At the r2SCAN+rVV10 with HSE06 band edges level, R-3c GaF3(10-14) on R-3c AlF3(10-14), fit 2 shows a barrier height for holes going from GaF3 to AlF3 of -0.186 eV and a barrier height for electrons going from AlF3 to GaF3 of -3.17 eV.
According to r2SCAN+rVV10, a cubic LaPb3(111)/hexagonal K3Sb(10-10) stack, fit 2 has a minimum interfacial distance of 3.29 Å and an interface dipole potential step ΔV of 1.88 eV.